formula	symmetry	case	method	power reflection coefficient at 589 nm [%]	refractive index at 589 nm	Im(ñ) at 589 nm	refractive index at 193 nm	Im(ñ) at 193 nm
tetragonal strontium tin oxide	I4/mcm	-3.6% axial strain in the [110] direction	HSE06	9.422	1.886	0.000	2.099	0.234
Cd₃SbBr₃	Pm3̄m	under biaxial strain of -3.6% in the (111) plane, other dimensions fixed	PBEsol	29.33	2.924	1.074	1.416	1.349
TaCoPtAl	F4̄3m	-	r2SCAN-L	51.27	3.986	2.803	2.003	2.457
Mg₃Y₃PtCuAl	P6̄	-	LDA	61.70	2.229	3.586	0.901	1.952